{"formula": "lanthanum orthoniobate", "sg": "P2/c, no. 13", "case": "T = 600 K", "xc": "DFT (r2SCAN)", "phonon thermal conductivity [W/m·K]": 2.8, "lattice thermal conductivity κl in the absence of isotopic disorder [W/m·K]": 2.8, "lattice thermal conductivity of a polycrystal with 100 nm grains [W/m·K]": 2.4, "phonon thermal diffusivity Dph [mm²/s]": 0.99, "CV/V [MJ/(m³ K)]": 2.79, "heat-capacity-weighted phonon–phonon linewidth in per cent of frequency": 5.2}
{"formula": "Ruddlesden-Popper Sr3Fe2O6", "sg": "I4/mmm", "case": "at 600 K", "xc": "r2SCAN+U", "lattice thermal conductivity along the a axis [W/m·K]": 2.9, "b-direction phonon thermal conductivity kph [W/m·K]": 2.9, "lattice part of the thermal conductivity along c [W/m·K]": 2.2}
{"formula": "SrRhRuO6", "sg": "P312", "case": "at 600 K", "xc": "DFT (r2SCAN)", "phonon thermal conductivity [W/m·K]": 2.8, "lattice thermal conductivity κl in the absence of isotopic disorder [W/m·K]": 2.8, "lattice thermal conductivity of a polycrystal with 100 nm grains [W/m·K]": 2.5, "phonon thermal diffusivity Dph [mm²/s]": 1.0, "CV/V [MJ/(m³ K)]": 2.81, "heat-capacity-weighted phonon–phonon linewidth in per cent of frequency": 4.0}
{"formula": "rhombohedral YOF", "sg": "R-3m", "case": "at 300 K", "xc": "DFT (r2SCAN)", "phonon thermal conductivity [W/m·K]": 7.6, "lattice thermal conductivity κl in the absence of isotopic disorder [W/m·K]": 7.6, "lattice thermal conductivity of a polycrystal with 100 nm grains [W/m·K]": 5.5, "phonon thermal diffusivity Dph [mm²/s]": 2.9, "CV/V [MJ/(m³ K)]": 2.61, "heat-capacity-weighted phonon–phonon linewidth in per cent of frequency": 2.6}